First-principles data

At the HSE06 level, ordered Hf0.5Ti0.5As0.5Sb0.5 [#156] (25% unlike-species pairs, P3m1 ordering) shows a calculated band gap of 0.00 eV.
At the HSEsol level, TiNb2Mo9 [#71] shows a calculated band gap of 0.00 eV.